{"compound": "Pca2_1 HfO2 (110) slab in vacuum (8 cation layers)", "system": "polar axis c, with 3 × (O replaced by 2 F) on each face per 36 Å² cell", "method": "r²SCAN+rVV10", "remark": "not checked against measurements; it may have no barrier to the lower form; only metastable", "surface stress along the cell's 5.04 Å edge (positive if tensile) [N/m]": -1.14, "surface stress perpendicular to the cell's 5.04 Å edge (positive if tensile) [N/m]": -2.00, "magnitude of the shear surface stress along the cell's 5.04 Å edge [N/m]": 0.01}
{"compound": "Pca2_1 Hf0.5Zr0.5O2 (100) slab in vacuum (6 cation layers)", "system": "polar axis c, Hf and Zr in alternate planes, with 1 H2O taken up on each face per 26 Å² cell", "method": "r²SCAN+rVV10", "remark": "not checked against measurements", "surface stress along the cell's 5.04 Å edge (positive if tensile) [N/m]": -0.78, "surface stress perpendicular to the cell's 5.04 Å edge (positive if tensile) [N/m]": -0.88, "magnitude of the shear surface stress along the cell's 5.04 Å edge [N/m]": 1.79}